When 1L-PtSTe/1L-HfSe2 is calculated with r2SCAN+rVV10 with HSE06 band edges (remark: this method failed a lab check: barrier for holes), the valence band offset ΔE_v (positive if lower in PtSTe) is -0.778 eV.

When a film of Ta0.6Al0.4O2.1 on Si is calculated with dielectric-dependent PBE0 (remark: a learned potential made the glass; this method failed its lab check), the computed gate dielectric bandgap is 6.366 eV.

We ran r2SCAN with HSE06 band edges on ZrO2 with a Fe metal gate (remark: a learned potential made the glass; doubtful) and found that its p-type Schottky barrier height is 3.625 eV.

We ran r²SCAN on a film of Ru on GaSb(110) and found that its interfacial energy is 1.01 J m-2.

When CuPd(110)/Ca-terminated orthorhombic perovskite-type CaSnO3(010) is calculated with r2SCAN+rVV10 (remark: this method failed a lab check: a work of adhesion's change between two substrates), the interfacial work of separation is 1.10 J m-2, the W_adh (upper limit 2 × metal surface energy) is 1.10 J m-2 and the Young–Dupré contact angle is 116 degrees.

We ran r²SCAN on a film of TiNiGa on GaAs(110) and found that its interfacial energy is 0.84 J m-2.

We ran r2SCAN+rVV10 on Fm-3m CdF2(111) on Fm-3m Cs2TeBr6(111) and found that its interfacial work of separation is 0.41 J m-2, its shortest nearest-neighbour distance across the interface is 3.05 Å and its interfacial dipole energy is 1.01 eV.

We ran HSE on substitutional Ga on the Si site at the ZrSi(001)/Si(111) interface (1.95×10¹⁴ per cm²) (remark: an idealized interface; the same calculation in r2SCAN failed its lab check) and found that its Φ_Bn is 0.76 eV and its p-type Schottky barrier height is 0.39 eV.

When a film of Zr3Cu4Si2 on 6H-SiC(0001) is calculated with r²SCAN, the interfacial energy is 1.06 J m-2.

We ran r2SCAN+rVV10 on the hexagonal PtSb(10-10)/cubic SrTiO3(100) interface (remark: this method failed a lab check: work of separation) and found that its interfacial work of separation is 0.48 J m-2.

When K(110) on Sr-ended SrHfO3(010) (orthorhombic perovskite structure) is calculated with r2SCAN+rVV10, the interlayer distance at the interface is 2.75 Å.

We ran r2SCAN+rVV10 on the orthorhombic PtO2(010)/cubic GaP(110) interface and found that its interfacial work of separation is 2.03 J m-2, its shortest nearest-neighbour distance across the interface is 1.64 Å and its interfacial dipole energy is 2.27 eV.

When the cubic ZnSe(110)/rhombohedral AlF3(10-14) interface is calculated with r2SCAN+rVV10, the interfacial work of separation is 0.54 J m-2, the shortest nearest-neighbour distance across the interface is 2.07 Å and the interfacial dipole energy is -1.46 eV.

When the β′-NbRu(111)/rhombohedral KHoS2(10-14) contact is calculated with r2SCAN+rVV10 with HSE06 band edges (remark: this method failed a lab check: a barrier's change between two metals on one substrate; 4f levels left out), the n-type Schottky barrier height is 0.73 eV and the p-type Schottky barrier height is 2.45 eV.

When the Re(0001)/single-layer BiOI junction is calculated with r2SCAN+rVV10, the work per unit area to rigidly separate the interface is 0.796 J m-2, the equilibrium interlayer distance d_eq is 2.688 Å, the contact work function is 5.010 eV and the vacuum level shift on adding the 2D layer is -0.863 eV.

When TiN(001) film on In0.5Ga0.5As(001) substrate, Te on the As site at the interface (1.44×10¹⁴ per cm²) is calculated with HSE (remark: the Fermi level reaches a band edge; a coarse k-mesh; an idealized interface; the same calculation in r2SCAN failed its lab check on Si and Ge), the ΔSBH for electrons (doped − undoped) is 0.26 eV.